Computed values

RPBE run on O diffusion along the coincidence interface of Rh(111) with Si-terminated 3C-SiC(111), matched at 4:3 surface cells, rotated by 30°, SiC strained by 0.7% and 0.7% (remark: the same calculation in r2SCAN missed its lab check; an idealized interface) finished: relative stability of substitutional O (energy above the lowest-energy O state there) = 0.00 eV, energy of O in the interstitial position above its ground-state configuration there = 0.09 eV
RPBE run on O diffusion along the coincidence interface of Cu(111) with Si-terminated 3C-SiC(111), matched at 13:9 surface cells, rotated by 13.9°, SiC strained by -1.4% and -1.4% (remark: the same calculation in r2SCAN missed its lab check; an idealized interface) finished: relative stability of substitutional O (energy above the lowest-energy O state there) = 0.12 eV, energy of O in the interstitial position above its ground-state configuration there = 0.00 eV